First-principles data

When MnTeF [No. 156] is calculated with DFT-LDA (remark: not the ground state), the bulk modulus is 52 GPa.
We ran PET-MAD-S 1.6 (machine-learned potential) on MgIr3 [No. 65] and found that its bulk modulus is 238 GPa.
We ran PET-MAD-S 1.6 (machine-learned potential) on GaAlIn2S6 [No. 1] and found that its bulk modulus is 32 GPa.
When SnSrTe2 [No. 166] is calculated with PET-MAD-S 1.6 (machine-learned potential), the bulk modulus is 37 GPa.